Simulation summary

Ta2Mo2SeTe7 (space group Pm), +1.5% biaxial strain in the (001) plane; r2SCAN+SOC; DOS within ~0.4 eV of EF: 0.425 states/eV per atom
TiHf2Se6 (space group #164), +0.8% (11-20) biaxial strain; GGA-PBEsol (remark: doubtful); DOS within ~0.2 eV of EF: 0.151 states/eV per atom
AlB7N8 (space group Cm); PBE+D3(BJ); cell length a: 14.20 Å; b-axis length: 2.566 Å; unit-cell edge length c: 8.843 Å; ρ_calc: 2.340 g cm⁻³; average distance from each atom to its closest neighbor: 1.462 Å; angle between the a and c axes of the conventional cell: 109.0 deg
LiNaSiH6 (space group #216), +1% uniaxial deformation along [111]; GGA-PBE; energy difference ΔE with respect to the unstrained lattice: 0.103 meV atom⁻¹; stress along the uniaxial loading direction (positive for tension): 0.521 GPa
BaTiO3 (space group Pm-3m), on the lattice of BaTaO3; GGA-PBEsol; incompressibility: 126 GPa [experiment: unstrained BaTiO3 (cubic perovskite, Pm-3m): bulk modulus 200 GPa]
NiPtFe2 (space group #25), -1% (010) biaxial strain; GGA-PBEsol; cell length a: 2.579 Å; b-axis length: 4.205 Å; unit-cell edge length c: 4.433 Å; ρ_calc: 12.62 g cm⁻³; average distance from each atom to its closest neighbor: 2.519 Å; minimum first-shell coordination distance d_min of Fe: 2.488 Å
Ta4InAlC2 (space group P-6m2); r²SCAN (remark: doubtful: it includes the strain energy of another functional's geometry); E_f: -0.54 eV/atom
Bi2ZrHfICl, freestanding sheet; HSE03; theoretical bandgap energy: 0.00 eV